| Crystal | Space group | Method | Density-of-states mass of the electrons in HSE06 [mₑ] | Electron mass in HSE06, in the lightest direction [mₑ] | Least vertical distance from the electrons' band to the next, near its edge, in HSE06 [eV] | Assured density-of-states mass of the electrons in HSE06 [mₑ] |
|---|---|---|---|---|---|---|
| K3Cu3P2 | R-3m | a calculation of masses (PBEsol's bands fitted to HSE06's, without spin-orbit coupling) | 1.08 | 0.38 | 0.62 | 1.08 |